Computed values

[TASK] near-interface S vacancy complexed with 2 H atoms at a-HfO2/monolayer MoS2, d = 1.5 Å from interface 1 into ML MoS2 (remark: one site in one model; the passivant doesn't stay bonded at the defect; its depth differs with its charge; a broken-symmetry spin state; the same calculation in HSE06 missed its lab check): transition level above valence band of monolayer MoS2 (+2/+1) = 1.22 eV
[HISS] Mo on Si's site near the interface of amorphous SiO2 on monolayer MoS2, 5.3 Å into the amorphous SiO2 from interface 2, at a site bonded to 4 O (remark: one site in one model; the same calculation in HSE06 missed its lab check): transition level above valence band of monolayer MoS2 (+1/0) = 0.49 eV
[r2SCAN+rVV10] sulfur vacancy with an added hydrogen atom near the interface of amorphous Al2O3 deposited on monolayer MoS2, d = 1.5 Å from interface 1 into ML MoS2 (remark: one site in one model; the same calculation in HSE06 missed its lab check): transition level above valence band of monolayer MoS2 (0/-1) = 1.16 eV